DFT results

Task: estimate the HSE06 ΔSCF on r2SCAN+rVV10 geometries result for an F atom (bonded to Al of the surface) of the adsorbed product of the step MoF6 → MoF5* + F* on pristine α-Al2O3(0001) (surface coverage 0.73 nm⁻²) (remark: not checked against measurements; the product may have lower forms).
Answer: core-level F 1s binding-energy shift (relative to F bonded to Mo in gaseous MoF6) -4.28 eV

Q: What does PBEsol ΔSCF on r2SCAN geometries give for the F–Zr complex (F(O)–Zr(Si)) in quartz (silicon dioxide) in P3_221, no. 154 (charge -1, atom: F with 1 Zr at 1.99 Å and 1 O at 2.54 Å, part of the defect) (remark: such values missed their lab check, which had only other elements)?
A: The core-level F 1s binding-energy shift (relative to F on O's site at charge +1) is -7.29 eV.

Q: What does PBEsol ΔSCF on r2SCAN+rVV10 geometries give for an F atom (bonded to P of the surface) of reacted XeF2 (split into Xe (with no bond to the surface), F (on P) and F (on In)) on clean InP(110) (surface coverage 0.68 nm⁻²) (remark: not checked against measurements; other products may be lower)?
A: The core-level F 1s binding-energy shift (relative to F bonded to Xe in gaseous XeF2) is -0.76 eV.

Task: estimate the PBEsol ΔSCF on r2SCAN+rVV10 geometries result for an F atom (bonded to Al of the surface; one of 2 alike) of reacted ClF3 (split into Cl (on Al and Ni) and 3 × F (on Al)) on clean NiAl(110) (surface coverage 1.08 nm⁻²) (remark: not checked against measurements; other products may be lower).
Answer: core-level F 1s binding-energy shift (relative to F bonded to Cl in gaseous ClF3, the mean over its unlike such atoms, after adding the adsorbate-free surface's work function) -4.98 eV

Task: estimate the RPBE ΔSCF on r2SCAN+rVV10 geometries result for an F atom (in HF, which has no bond to the surface; bonded to H; donating an H bond to O) of reacted hexafluorobutadiene (split into C4HF5 (with H from the slab, with no bond to the surface) and HF (with H from the slab, with no bond to the surface)) on O-terminated TiN(111) (1 ML of O on the sites of the next N layer, with H on one third of the O atoms) (surface coverage 1.08 nm⁻²) (remark: not checked against measurements; an idealized termination; other products may be lower).
Answer: core-level F 1s binding-energy shift (relative to F bonded to C in gaseous C4F6, 1.35 Å from its heavy neighbour, after adding the adsorbate-free surface's work function) -4.77 eV

Task: estimate the PBEsol ΔSCF on r2SCAN+rVV10 geometries result for an F atom (bonded to 2 Zr of the surface) of reacted F2 (split into 2 × F (on Zr)) on bare m-ZrO2(-111) surface (surface coverage 0.75 nm⁻²) (remark: not checked against measurements; other products may be lower).
Answer: core-level F 1s binding-energy shift (relative to F bonded to F in gaseous F2) -7.13 eV

Task: estimate the r2SCAN ΔSCF on r2SCAN+rVV10 geometries result for an F atom (in F4S, which has no bond to the surface; bonded to S; accepting an H bond from O; one of 2 alike) of reacted SF6 (split into F4S (with no bond to the surface) and 2 × F (on Si)) on Si(100)-(2×1), with one OH and one H on each dimer, and every OH on the same side of the row (coverage 0.85 per nm²) (remark: not checked against measurements; other products may be lower).
Answer: core-level F 1s binding-energy shift (relative to F bonded to S in gaseous SF6) -4.98 eV, initial-state part of the F 1s shift (relative to F bonded to S in gaseous SF6) -2.31 eV and final-state (screening) part of the F 1s shift (relative to F bonded to S in gaseous SF6) -2.67 eV

Q: What does r2SCAN ΔSCF on r2SCAN+rVV10 geometries give for an F atom (bonded to W, and to Ti of the surface; F-W 2.15 Å, F-surface Ti 1.94 Å) of intact adsorbed WF6 on TiSi2(001) (Strukturbericht C54, clean surface) (surface coverage 0.64 nm⁻²) (remark: not checked against measurements; the thin slab distorts; the surface is metastable, as it has a lower form; at best metastable, as a reacted form is lower)?
A: The core-level F 1s binding-energy shift (relative to F bonded to W in gaseous WF6, after adding the adsorbate-free surface's work function) is -5.07 eV, the initial-state part of the F 1s shift (relative to F bonded to W in gaseous WF6, after adding the adsorbate-free surface's work function) is -2.39 eV and the final-state (screening) part of the F 1s shift (relative to F bonded to W in gaseous WF6, after adding the adsorbate-free surface's work function) is -2.68 eV.

Q: What does r2SCAN ΔSCF on r2SCAN+rVV10 geometries give for an F atom (in F5Mo; bonded to Mo; one of 3 alike) of reacted MoF6 (split into F5Mo (on Hf and O) and F (on Hf)) on bare m-HfO2(-111) surface (surface coverage 0.76 nm⁻²) (remark: not checked against measurements; other products may be lower; less sure, as electrons probably drifted into a level that the hole pulls down)?
A: The core-level F 1s binding-energy shift (relative to F bonded to Mo in gaseous MoF6) is -2.81 eV and the final-state (screening) part of the F 1s shift (relative to F bonded to Mo in gaseous MoF6) is -1.53 eV.

Task: estimate the HSE06 ΔSCF on r2SCAN+rVV10 geometries result for an F atom (bonded to Si; one of 2 alike) of intact adsorbed SiF4 on clean AlN(10-10) (surface coverage 1.08 nm⁻²) (remark: not checked against measurements; at best metastable, as a reacted form is lower; less sure, as electrons probably drifted into a level that the hole pulls down).
Answer: core-level F 1s binding-energy shift (relative to F bonded to Si in gaseous SiF4) -0.54 eV

Task: estimate the HSE06 ΔSCF on r2SCAN+rVV10 geometries result for an F atom (bonded to Hf; accepting an H bond from N; F-Hf 1.95 Å) of intact adsorbed HfF4 on amorphous Si3N4 with 4.3 NH2 and 4.3 NH per nm² (coverage 0.86 per nm²) (remark: not checked against measurements; one small patch, and a learned potential made the glass; the surface is metastable, as it has a lower form).
Answer: core-level F 1s binding-energy shift (relative to F bonded to Hf in gaseous HfF4) -3.63 eV

Q: What does r2SCAN ΔSCF on r2SCAN+rVV10 geometries give for an F atom (in BF2; bonded to B; one of 2 alike) of reacted BF3 (split into BF2 (on Si) and F (on Si)) on bare NiSi(010), in the setting Pnma, whose b is the shortest axis (coverage 0.89 per nm²) (remark: not checked against measurements; the thin slab distorts; the surface is metastable, as it has a lower form; other products may be lower)?
A: The core-level F 1s binding-energy shift (relative to F bonded to B in gaseous BF3, after adding the adsorbate-free surface's work function) is -3.71 eV, the initial-state part of the F 1s shift (relative to F bonded to B in gaseous BF3, after adding the adsorbate-free surface's work function) is -0.56 eV and the final-state (screening) part of the F 1s shift (relative to F bonded to B in gaseous BF3, after adding the adsorbate-free surface's work function) is -3.15 eV.

Task: estimate the r2SCAN ΔSCF on r2SCAN+rVV10 geometries result for an F atom (bonded to Hf, and to Ru of the surface; one of 2 alike) of intact adsorbed HfF4 on Ru(0001), with a quarter layer of O in hcp hollows (2×2) (coverage 0.99 per nm²) (remark: not checked against measurements).
Answer: core-level F 1s binding-energy shift (relative to F bonded to Hf in gaseous HfF4, after adding the adsorbate-free surface's work function) -3.36 eV, initial-state part of the F 1s shift (relative to F bonded to Hf in gaseous HfF4, after adding the adsorbate-free surface's work function) -0.44 eV and final-state (screening) part of the F 1s shift (relative to F bonded to Hf in gaseous HfF4, after adding the adsorbate-free surface's work function) -2.92 eV

Q: What does r2SCAN ΔSCF on r2SCAN+rVV10 geometries give for an F atom (bonded to Si of the surface; F-surface Si 1.65 Å) of reacted ClF3 (split into Cl (on Si) and 3 × F (on Si)) on Si0.5Ge0.5(100)-(2×1):H with one H per dimer atom (surface coverage 0.82 nm⁻²) (remark: not checked against measurements; one random arrangement of the alloy; other products may be lower)?
A: The core-level F 1s binding-energy shift (relative to F bonded to Cl in gaseous ClF3, the mean over its unlike such atoms) is -2.83 eV, the initial-state part of the F 1s shift (relative to F bonded to Cl in gaseous ClF3, the mean over its unlike such atoms) is -0.84 eV and the final-state (screening) part of the F 1s shift (relative to F bonded to Cl in gaseous ClF3, the mean over its unlike such atoms) is -1.99 eV.

Task: estimate the r2SCAN ΔSCF on r2SCAN+rVV10 geometries result for an F atom (bonded to 3 Co of the surface) of the adsorbed product of the step MoF6 → MoF5* + F* on bare (0001)-oriented cobalt surface (surface coverage 1.19 nm⁻²) (remark: not checked against measurements; the product may have lower forms).
Answer: core-level F 1s binding-energy shift (relative to F bonded to Mo in gaseous MoF6, after adding the adsorbate-free surface's work function) -4.40 eV, initial-state part of the F 1s shift (relative to F bonded to Mo in gaseous MoF6, after adding the adsorbate-free surface's work function) -1.57 eV and final-state (screening) part of the F 1s shift (relative to F bonded to Mo in gaseous MoF6, after adding the adsorbate-free surface's work function) -2.83 eV

Q: What does r2SCAN ΔSCF give for the F–O complex (F(S)–O(S)) in molybdenite (molybdenum(IV) sulfide) in P6_3/mmc, no. 194 (2H polytype, at the measured lattice, charge +1, atom: F with 3 Mo at 2.21 to 2.22 Å and 1 O at 2.38 Å, part of the defect) (remark: such values missed their lab check, which had only other elements)?
A: The core-level F 1s binding-energy shift (relative to F on S's site at charge -1) is 2.45 eV, the initial-state part of the F 1s shift (relative to F on S's site at charge -1) is 2.31 eV and the final-state (screening) part of the F 1s shift (relative to F on S's site at charge -1) is 0.14 eV.